Crystal	Functional	Length of the Se-O bond to the dissociating ligand before dissociation [Å]	Σ(Wiberg-Mayer bond orders) to the leaving ligand	Reciprocal of the compliance constant of the bond that breaks [N/m]	Bader fragment charge of the leaving ligand before dissociation [e]	Electronic dissociation energy to frozen fragments [kJ mol⁻¹]
the gas-phase reaction SeH(OEt) → SeH + OEt	PBE0-D3(BJ)	1.791	0.89	351	-0.47	238